According to r2SCAN+rVV10, Pt2Ga2Te5 (P3m1) has a formation energy of -0.4 eV/atom.
According to r2SCAN+rVV10, BiSnTe3 (P-31m) has a formation energy of -0.2 eV/atom.
At the hybrid DFT (HSE06) level, Ba2MnTaO6 (I4/mmm) shows a formation energy of -2.8 eV/atom.
At the DFT (r2SCAN) level, Fe24BP11 (P-62m) shows a formation energy of -0.3 eV/atom.
At the DFT (r2SCAN) level, Nb4Cr3Cu3 (P4/nmm) shows a formation energy of 0.1 eV/atom.
According to DFT (r2SCAN), CaLa3NiPd11 (Fmm2) has a formation energy of -0.7 eV/atom.
According to r2SCAN+U+rVV10, GeW2O7 (C2) has a formation energy of -2.0 eV/atom.
According to hybrid DFT (HSE06), In2W2O7 (C2/c) has a formation energy of -1.8 eV/atom.